DFT results

r²SCAN+rVV10 run on (111)-oriented CoSi₂ with a bare surface ending in the atomic planes Si, Co, Si, surface Co atom (bonded to 7 Si, and to Si of the adsorbate; 0.4 Å below the adsorbate-free surface's top heavy atom) beside intact adsorbed SiH2(NMe2)2, coverage 0.91 per nm² (remark: partly dissociated, with a bond stretched by over 18%) finished: shortest Co-Si bond distance = 2.28 Å, longest Co–Si bond = 2.43 Å, surface–adsorbate Co–Si bond length = 2.36 Å
r²SCAN on r²SCAN+rVV10 geometries run on bare TiN(100), surface N atom (bonded to 5 Ti, and to Mo of the adsorbate; level with the adsorbate-free surface's top heavy atom) beside intact adsorbed MoF6, coverage 0.86 per nm² finished: Bader atomic charge q(N) in the electronic ground state = -1.71 e, Bader charge on N in the core-hole state, including the charge of the hole = -1.45 e
r²SCAN ΔSCF on r²SCAN+rVV10 geometries run on bare NiSi (010) substrate (Pnma axes, b < a, c), C atom (bonded to 3 F and C; one of 2 alike) of intact adsorbed hexafluoroacetylacetone (enol), coverage 0.89 per nm² (remark: not checked against measurements; the thin slab distorts; the surface is metastable, as it has a lower form) finished: core-level C 1s binding-energy shift (relative to C bonded to 3 F and C in gaseous Hhfac, 1.32, 1.34, 1.35 and 1.54 Å from its heavy neighbours, after adding the adsorbate-free surface's work function) = -2.17 eV, initial-state part of the C 1s shift (relative to C bonded to 3 F and C in gaseous Hhfac, 1.32, 1.34, 1.35 and 1.54 Å from its heavy neighbours, after adding the adsorbate-free surface's work function) = -0.08 eV, final-state (screening) part of the C 1s shift (relative to C bonded to 3 F and C in gaseous Hhfac, 1.32, 1.34, 1.35 and 1.54 Å from its heavy neighbours, after adding the adsorbate-free surface's work function) = -2.09 eV
PBEsol ΔSCF on HSE06 geometries run on model 4 of SiO₂ on polar 4H-SiC surfaces, C atom (bonded to 1 O at 1.47 Å and 3 Si at 1.87 to 1.92 Å; 0.8 Å into the 4H-SiC from the interface at the C face (000-1) of 4H-SiC) in a stack (remark: atoms' shifts narrowly missed their lab check; one small model of the interface) finished: EB − ⟨EB⟩ for C 1s (average taken inside the 4H-SiC) = 1.72 eV, initial-state C 1s core-level BE shift with the mean line inside the 4H-SiC taken as zero = 1.46 eV, core-hole screening contribution to the C 1s shift with respect to the average line in the interior of the 4H-SiC = 0.26 eV